[LDA] Al3AgNiPtZr3 [P-62c] (remark: doubtful: it includes the strain energy of another functional's geometry): configurational energy (P-6 ordering taken as zero) = 5.886 meV per atom
[MS-B86bl] RuTi6TeSe [P-62c] (remark: doubtful: it includes the strain energy of another functional's geometry): configurational energy (P-6 ordering taken as zero) = 17.85 meV per atom